DFT results

Calculations on MoTaC2 (space group P63/mmc) with EV93 yield a density of states within about 0.2 eV of the Fermi energy of 0.460 states/eV per atom. With optB88-vdW, we obtain for Hf2ZrRh (space group P4/mmm) (-0.8% uniaxial strain along [110]) a density of states within about 0.2 eV of the Fermi energy of 0.933 states/eV per atom, an average v_F of 3.522 10⁵ m/s, a strain energy per atom of 0.480 meV/atom and a longitudinal stress in uniaxial tension (+) or compression (−) of -0.968 GPa. Calculations on CaCo2Si2 (space group #139) (fixed CaAg2Si2 cell) with r²SCAN yield a density of states within about 0.2 eV of the Fermi energy of 0.507 states/eV per atom, a spin polarization near E_F of -0.55 %, a largest atomic spin magnetic moment of 0.868 μB, a free-carrier plasma energy averaged over all directions of 4.458 eV, a basal-plane Drude plasma energy ħω_p of 4.873 eV and a Drude ħω_p (c-axis component) of 3.485 eV. With BEEF-vdW, we obtain for TaNbMo8 (space group Cmmm) (+1% biaxial strain in the (001) plane) (remark: doubtful) a density of states within about 0.2 eV of the Fermi energy of 0.515 states/eV per atom. With LDA, we obtain for Ta2Mo2CN3 (space group #6) a density of states within about 0.2 eV of the Fermi energy of 0.266 states/eV per atom. Calculations on SrPtZnAl2 (space group #107) with SCAN yield a density of states within about 0.2 eV of the Fermi energy of 0.504 states/eV per atom. With PBEsol, we obtain for B33 HfNi (space group #63) a density of states within about 0.2 eV of the Fermi energy of 0.633 states/eV per atom, an average v_F of 3.294 10⁵ m/s, a G_Hill of 34.68 GPa, a Young's modulus (Voigt–Reuss–Hill average) of 97.24 GPa, a Poisson's ratio (Voigt–Reuss–Hill average) of 0.402 and a v_L (polycrystal) of 4.095 km s⁻¹. Calculations on Ge7C (space group #38) (ε_biax = -0.8% in the (001) plane) with r²SCAN yield a density of states within about 0.2 eV of the Fermi energy of 0.091 states/eV per atom, a strain energy per atom of 1.277 meV/atom and a half-trace of the in-plane stress tensor (compression negative) of -1.255 GPa. With HSE06, we obtain for Pt2Mo-type VNi2 (space group Immm) (-1.6% biaxial strain in the (010) plane) a density of states within about 0.2 eV of the Fermi energy of 0.578 states/eV per atom, an average v_F of 5.221 10⁵ m/s, a strain energy per atom of 4.339 meV/atom and a half-trace of the in-plane stress tensor (compression negative) of -3.998 GPa. Calculations on VPd3 (space group Pm-3m) with r²SCAN+SOC (remark: not the ground state) yield a density of states within about 0.2 eV of the Fermi energy of 1.211 states/eV per atom, a largest atomic spin magnetic moment of 1.647 μB and a largest orbital moment magnitude on any atom of 0.023 μB. Calculations on NbRu2RhAl2 (space group #99) with optB88-vdW yield a density of states within about 0.2 eV of the Fermi energy of 0.500 states/eV per atom. With r²SCAN, we obtain for Nb5Mo3 (space group #65) a density of states within about 0.2 eV of the Fermi energy of 0.811 states/eV per atom. Calculations on RuSi2 (space group #140) with HSE06 yield a density of states within about 0.2 eV of the Fermi energy of 0.342 states/eV per atom. With OFR2, we obtain for Y5SbP4 (space group Immm) a density of states within about 0.2 eV of the Fermi energy of 0.112 states/eV per atom. With SOGGA11, we obtain for YHfCu4Al2 (space group P-6m2) a density of states within about 0.2 eV of the Fermi energy of 0.377 states/eV per atom. With MS-B86bl, we obtain for TaNb (space group Cmmm) a density of states within about 0.2 eV of the Fermi energy of 1.405 states/eV per atom and an average v_F of 5.425 10⁵ m/s.